DFT results

With DFT-r2SCAN, we obtain for F-decorated O vacancy near the interface of amorphous HfO₂ on amorphous SiO₂ (at a depth of 0.8 Å in amorphous SiO₂ from interface 1) (remark: one site in one model; not checked against measurements) a binding energy (positive if bound) relative to interstitial F 4.8 Å into the amorphous SiO2 (Fermi level at mid-gap of amorphous HfO2) of 2.37 eV and a binding energy (positive if bound) relative to interstitial F 4.8 Å into the amorphous SiO2 (Fermi level at the CBM of amorphous HfO2) of -2.07 eV.